Computed values

Calculations on Co2 Ni1 Si5 Ti1 [Imm2, No. 44] with DFT-PBEsol yield a lattice constant a of 3.784 Å, a lattice constant b of 11.51 Å and a lattice constant c of 5.450 Å.